First-principles data

amorphous SiO2 with a methylated surface, used as a model of SiOCH, having 2.8 Si-CH3 and 1.4 OH per square nanometer, reaction O-H* + MoOF4 → O-MoF4(OH)*, surface cell area 1.45 nm², p = 10 Pa by transition-state theory on ωB97M-V//r2SCAN+rVV10 (remark: r2SCAN+rVV10 missed its lab check on sticking probabilities; a higher saddle may lie on the way; an unconfirmed saddle; one patch of a glass that a learned potential made; the slab may have a lower form; with estimated vibrations) → lg(k/s⁻¹) for the reaction starting from the adsorbed state, 250 °C -3.8
amorphous Al2O3 with 7.2 OH per nm², reaction Mo(CO)6 → Mo(CO)5* + CO at a full inhibitor layer of hexanethiol (bound by HexSH + OH* → C6H13S* + H2O; 4.5 per nm²), 1.11 nm² cell, gas at 10 Pa by transition-state theory on ωB97M-V//r2SCAN+rVV10 (remark: not checked against measurements; from a constrained structure, not a true saddle; one patch of a glass that a learned potential made; the slab has a lower form; with estimated vibrations) → lg(k/s⁻¹) for the reaction starting from the adsorbed state, 250 °C -36.9
OH-terminated amorphous HfO2 (6.7 OH nm⁻²), reaction O-[C4H12NSi]* + HfI4 → O-HfI3* + [C4H12NSi]I at a full inhibitor layer of bis(dimethylamino)dimethylsilane (bound by SiMe2(NMe2)2 + H* → SiC4H12N* + C2H7N; 1.7 per nm²), surface cell area 1.19 nm², p = 10 Pa by transition-state theory on optB88-vdW//r2SCAN+rVV10 (remark: not checked against measurements; an unconfirmed saddle; one patch of a glass that a learned potential made; with estimated vibrations) → lg(k/s⁻¹) for the reaction starting from the adsorbed state, 250 °C -6.2
a-Si3N4 with 4.3 NH2/nm² and 4.3 NH/nm², reaction N-H* + SiH3(NiPr2) → N-SiH2(NiPr2)* + H2 (SiH3(NiPr2) = (diisopropylamino)silane), surface cell area 1.16 nm², p = 10 Pa by transition-state theory on ωB97M-V//r2SCAN+rVV10 (remark: r2SCAN+rVV10 missed its lab check on sticking probabilities; a lower path may exist; its edge-sharing tetrahedra may be unusually reactive; one patch of a glass that a learned potential made; the slab has a lower form; with estimated vibrations) → lg(k/s⁻¹) for the reaction starting from the adsorbed state, 250 °C -3.2
pristine W(110), reaction Mo(MeCp)(CO)2(NO) → Mo(MeCp)(CO)(NO)* + CO* (Mo(MeCp)(CO)2(NO) = dicarbonyl(methylcyclopentadienyl)(nitrosyl)molybdenum) at a full inhibitor layer of butanethiol (bound by BuSH → C4H9* + S* + ½ H2; 2.7 per nm²), surface cell area 1.48 nm², p = 10 Pa by transition-state theory on rev-vdW-DF2//r2SCAN+rVV10 (remark: not checked against measurements; from a constrained structure, not a true saddle; the inhibitors move aside, over an unknown barrier; the top may be a constrained point on the way into the layer; with estimated vibrations) → lg(k/s⁻¹) for the reaction starting from the adsorbed state, 250 °C -0.8
pristine Ru(0001), reaction MoCl5 → MoCl4* + Cl* at a full inhibitor layer of aniline (bound by aniline → C6H6N* + ½ H2; 1.9 per nm²), surface cell area 1.57 nm², p = 10 Pa by transition-state theory on rev-vdW-DF2//r2SCAN+rVV10 (remark: not checked against measurements; an unconfirmed saddle; its electronic state is in doubt; the inhibitors move aside, over an unknown barrier; with estimated vibrations) → lg(k/s⁻¹) for the reaction starting from the adsorbed state, 400 °C 12.4
pristine Mo(110), reaction MoO2Cl2 → MoO2Cl2* (between the inhibitors) at a full inhibitor layer of pivalic acid (bound by tBuCOOH → C5H9O* + O* + ½ H2; 2.6 per nm²), surface cell area 1.54 nm², p = 10 Pa by transition-state theory on optB88-vdW//r2SCAN+rVV10 (remark: not checked against measurements; from a constrained structure, not a true saddle; the inhibitors move aside, over an unknown barrier; the top may be a constrained point on the way into the layer; with estimated vibrations) → lg(k/s⁻¹) for the reaction starting from the adsorbed state, 400 °C 8.8
amorphous TiO2 with 4.1 OH per nm², reaction Hf(NMe2)4 → Hf(NMe2)3* + NMe2* (Hf(NMe2)4 = tetrakis(dimethylamido)hafnium), 1.46 nm² cell, gas at 10 Pa by transition-state theory on rev-vdW-DF2//r2SCAN+rVV10 (remark: this method missed its lab check on sticking probabilities; one patch of a glass that a learned potential made; with estimated vibrations) → lg(k/s⁻¹) for the reaction starting from the adsorbed state, 250 °C 7.4
pristine Cu(111), reaction Hacac → C5H7O2* + H* (by C-H scission; Hacac = acetylacetone (enol)), surface cell area 0.88 nm², p = 10 Pa by transition-state theory on optB88-vdW//r2SCAN+rVV10 (remark: r2SCAN+rVV10 missed its lab check on sticking probabilities) → lg(k/s⁻¹) for the reaction starting from the adsorbed state, 250 °C 1.1
bare TiN(100), reaction benzaldehyde → C7H6O* (in which its C bonds to the surface's N), 1.16 nm² cell, gas at 10 Pa by transition-state theory on optB88-vdW//r2SCAN+rVV10 (remark: r2SCAN+rVV10 missed its lab check on sticking probabilities) → lg(k/s⁻¹) for the reaction starting from the adsorbed state, 250 °C 3.7
model native oxide of W: a-WO3, 4.1 OH nm⁻², reaction O-H* + Mo(C6H6)2 → O-Mo(C6H6)(C6H6·H)*, surface cell area 1.46 nm², p = 10 Pa by transition-state theory on rev-vdW-DF2//r2SCAN+rVV10 (remark: this method missed its lab check on sticking probabilities; a lower path may exist; a spin crossing wasn't calculated; an electron probably moves on adsorption; may be too low, as electrons probably enter the slab's coarsely sampled conduction band; one patch of a glass that a learned potential made; the adsorbed molecule is an ion; the path was followed in a higher electronic state; with estimated vibrations) → lg(k/s⁻¹) for the reaction starting from the adsorbed state, 250 °C 1.2
amorphous Ta2O5 with 4.7 OH per nm², reaction O-H* + Hf(NMe2)4 → O-Hf(NMe2)3* + HNMe2 (Hf(NMe2)4 = tetrakis(dimethylamido)hafnium) at a full inhibitor layer of (dimethylamino)trimethylsilane (bound by SiMe3(NMe2) + H* → SiC3H9* + C2H7N; 3.9 per nm²), 1.27 nm² cell, gas at 10 Pa by transition-state theory on optB88-vdW//r2SCAN+rVV10 (remark: not checked against measurements; from a constrained structure, not a true saddle; one patch of a glass that a learned potential made; the slab has a lower form; with estimated vibrations) → lg(k/s⁻¹) for the reaction starting from the adsorbed state, 250 °C -46.2